* ScInN2 (space group P4/nmm): PET-OMAD-S (machine-learned potential) stiffness matrix element C44 120.0 GPa, Voigt-Reuss-Hill Poisson ratio ν_VRH 0.245, speed of sound (longitudinal, polycrystalline) 7.122 km s⁻¹, shear sound speed (polycrystalline) 4.138 km s⁻¹, Debye temperature from elastic constants 599.3 K